[DFT (PBEsol)] orthorhombic zinc vanadium oxide ZnVO3(010) surface [Cmcm, No. 63], film 5.1 angstroms in thickness: largest atomic spin magnetic moment = 0.687 μB
[DFT (PBEsol)] Sr3MgO [Pm-3m]: density of electronic states g(E) within roughly 0.4 eV on either side of the Fermi level = 0.715 states/eV per atom